First-principles data

trigonal TaMo₃S₇Te in P3m1, no. 156 (+6.75% [112̄0]/[11̄00] shear strain) was studied in r2SCAN+D3(BJ), where its average distance from each atom to its closest neighbor equals 2.420 angstrom, its shortest Mo–neighbor distance in the first coordination shell equals 2.369 angstrom and its maximum first-shell Mo–neighbour separation r_max equals 2.452 angstrom.
Within DFT-PBEsol, hexagonal TeS in P6₃/mmc, no. 194 is found to have a density of states within about 0.2 eV of the Fermi energy of 0.584 states/eV per atom, an avg. Fermi velocity v_F of 7.763 10⁵ m/s and a relative energy vs. the P1 polymorph of 224.8 meV atom⁻¹.
Within TM, rhombohedral Sn₅Si₂C₇ in R3m, no. 160 (remark: doubtful: it includes the strain energy of another functional's geometry) is found to have a formation enthalpy of 0.66 eV per atom.
Within MACE-MPA-0 (machine-learned potential), monoclinic ReMoPBi₃ in Cm, no. 8 is found to have a formation enthalpy of 0.33 eV per atom.
Within vdW-DF-cx, rock-salt SnTe in Fm-3m is found to have a reflectivity R(λ = 589 nm) of 72.58 %, an index of refraction at 589 nm of 3.292, an imaginary part of the refractive index at 589 nm of 5.441, an index of refraction at 193 nm of 1.506 and an imaginary part of the refractive index at 193 nm of 2.074. Experiment gives SnTe (Fm-3m) a refractive index of 6.5.
Mn8V3CrIr4 in Pm-3m was studied in PET-OMat-S (machine-learned potential), where its lowest optical-branch frequency at the BZ center (negative for an imaginary mode) equals 76.19 1/cm.
triclinic C₅H₆N₂O₅ in P1̄, no. 2 (at 4 GPa) was studied in HSE06+D3, where its D_calc equals 2.099 g/cc, its average distance from each atom to its closest neighbor equals 1.113 angstrom, its shortest C–neighbor distance in the first coordination shell equals 1.074 angstrom, its maximum first-shell C–neighbour separation r_max equals 1.484 angstrom and its relative volume change equals -16.34 %.
hexagonal Rh₃Ni in P6₃/mmc, no. 194 (at 8 GPa) was studied in vdW-DF-cx, where its density of states within about 0.2 eV of the Fermi energy equals 1.735 states/eV per atom, its spin polarization P close to the Fermi level equals -2.62 % and its maximum site-projected spin moment equals 0.672 Bohr magnetons.